Computed values

| compound | case | theory | remark | net areal density of Mo atoms added per cycle at 100 °C [atoms/nm²] | net areal density of Si atoms added per cycle at 100 °C [atoms/nm²] | net areal density of Mo atoms added per cycle at 200 °C [atoms/nm²] | net areal density of Si atoms added per cycle at 200 °C [atoms/nm²] |
|---|---|---|---|---|---|---|---|
| thermal ALD of MoSi2 on Mo/Si-terminated tetragonal MoSi2(110) from Mo(N(CH3)2)4, then SiCl4, then H2 | doses: 10 Pa for 2 s then 100 Pa for 10 s then 100 Pa for 10 s, with 5 s purges | a mean-field microkinetic model on rev-vdW-DF2 (worse than guessing on published processes) | this model missed its lab check; growth from the precursor alone may be false; the model has no sink for the precursor's carbon, so any that stays limits growth; no growth of MoSi2, with solid Si3N4 favoured; that may be false, as this functional puts deposition too far uphill | 0.00 | 0.00 | 0.14 | 0.28 |